First-principles data

CsNaPH (P3m1); HSE06; theoretical minimum direct energy gap 2.15 eV; theoretical SOC-corrected band gap 1.99 eV